crystal	space group	system	theory	remark	result
BaVS3	Cmc21	(110) surface, 23.0 Å film	PBEsol+DMFT	-	long-time d-shell moment in the paramagnet (maximum over sites) 0.827 Bohr magnetons; maximum instantaneous local moment of a d shell 1.864 Bohr magnetons; m*/m_band 1.666
MgLaSn	I4/mmm	(100) surface, 6.8 Å film	r2SCAN	-	surface energy per unit area 1.09 J m⁻²
In3Ga2Te5	I4/mmm	-	LDA	-	density of electronic states g(E) within roughly 0.2 eV on either side of the Fermi level 0.434 states/eV per atom
hexagonal GaLa3MnS7	P63	P replacing S (site 1 of 3), 1 in every 14 substituted	r²SCAN+rVV10	not the ground state	substitution energy E_sub 2.99 eV
GdSi	-	(010) film, about 8 Å thick, with La for the outermost Gd	HSE06	-	density of electronic states g(E) within roughly 0.2 eV on either side of the Fermi level 0.399 states/eV per atom; spin polarization near the Fermi level 0.26 %; max. atomic spin moment ms 7.334 Bohr magnetons
tetragonal Cu3SiTe4	I-42m	-	PBEsol+D3(BJ)	-	density of electronic states g(E) within roughly 0.4 eV on either side of the Fermi level 0.438 states/eV per atom
monoclinic Sc2Y3	C2/c	-	HSE06	-	computed electronic band gap 0.00 eV
monoclinic Mo4Pd7Pt	C2	-	EAM (force field)	-	Voigt–Reuss–Hill shear modulus 24.87 GPa; Hill Young's modulus EH 70.57 GPa; highest Gamma-point phonon wavenumber of the calculated cell 200.8 1/cm; excess enthalpy over a mechanical mixture of Immm MoPt2 and Immm MoPd2 7.888 meV atom⁻¹; ν (Hill average) 0.419; vL (polycrystal) 3.903 km/s